Q: What does BEEF-vdW give for Al4N3Sb (space group P-4m2)?
A: The average volume per atom is 14.7 Å³ per atom.

Q: What does DFT (LDA) give for 1T-ZrSe₂?
A: The average volume per atom is 23.4 Å³ per atom.

Task: estimate the PET-MAD-S 1.6 (machine-learned potential) result for Ga₄In₃P₃Sb₄ (space group R3m, rhombohedral) (uniaxial [0001] strain of +2.25%).
Answer: average volume per atom 27.9 Å³ per atom

Task: estimate the DFT (LDA) result for FeVAs₂ (space group Pmc2₁, orthorhombic) (collinear uudd ordering).
Answer: electronic DOS in a window of about ±0.4 eV centered on the Fermi energy 0.937 states/eV per atom, largest atomic spin magnetic moment 0.842 μB and ΔE vs. the FM-start solution 21.14 meV per Fe atom

Task: estimate the DFT-HSE06 result for Sn₂ZnNiU₂ (space group P6̄m2, hexagonal) (biaxially strained by +2% in the (0001) plane).
Answer: computed electronic band gap 0.00 eV

Task: estimate the OFR2 result for NiNbGe2 (space group P4/nmm) (no spin) (remark: doubtful: it includes the strain energy of another functional's geometry).
Answer: energy with respect to the ferromagnetically initialized state 15.21 meV per Ni atom

Q: What does GW (G0W0@HSE06) give for Zr₂Sn₃SSe₉ (space group P3m1, trigonal)?
A: The computed electronic band gap is 1.11 eV.

Q: What does PET-MAD-S 1.6 (machine-learned potential) give for chalcopyrite ZnSiAs₂ (uniaxial [001] strain of +2.4%)?
A: The strain energy is 2.932 meV atom⁻¹ and the uniaxial stress σ (positive in tension) is 1.873 GPa.

Q: What does DFT-PBEsol give for GaLaN₂ (space group P3₁21, trigonal) (uniaxial [0001] strain of -2.4%)?
A: The average volume per atom is 14.8 Å³ per atom.

Q: What does DFT-PBEsol give for Rb₂TeO₄ (space group I4/mmm, tetragonal) (remark: without LO-TO splitting)?
A: The ω_max(Γ) is 708 1/cm.

Q: What does DFT-PBEsol give for Mo₃W (space group P2/m, monoclinic) (uniaxial [001] strain of +1.5%)?
A: The electronic DOS in a window of about ±0.2 eV centered on the Fermi energy is 0.596 states/eV per atom, the average v_F is 7.003 10⁵ m/s, the strain energy is 3.669 meV atom⁻¹ and the uniaxial stress σ (positive in tension) is 5.191 GPa.

Task: estimate the DFT-PBEsol result for LaNiRuGe2 (space group I-4m2).
Answer: lowest q = 0 optical phonon frequency ν_opt (minus sign if imaginary) 122.9 1/cm

Q: What does DFT-r2SCAN give for Ag₅Eu₄Sr (space group P4/mmm, tetragonal)?
A: The C33 is 55.76 GPa, the C44 is 20.83 GPa, the largest atomic spin magnetic moment is 7.026 μB, the ν_H is 0.298, the v_L (polycrystal) is 2.851 km s⁻¹ and the transverse wave speed c_T in a polycrystalline solid is 1.529 km s⁻¹.

Q: What does r2SCAN+SOC give for Ga₄Sc₅ (space group C2/m, monoclinic)?
A: The electronic DOS in a window of about ±0.2 eV centered on the Fermi energy is 0.638 states/eV per atom.

Task: estimate the GFN1-xTB (tight binding) result for Pd₈Mo (space group I4/mmm, tetragonal) (biaxially strained by -1.5% in the (001) plane).
Answer: average volume per atom 15.9 Å³ per atom

Task: estimate the PET-OMAD-S (machine-learned potential) result for Ga₅In₂P₆Sb (space group R3m, rhombohedral) (biaxially strained by +0.75% in the (0001) plane).
Answer: strain energy 1.079 meV atom⁻¹ and average of the two in-plane principal stresses (tension taken as positive) 1.031 GPa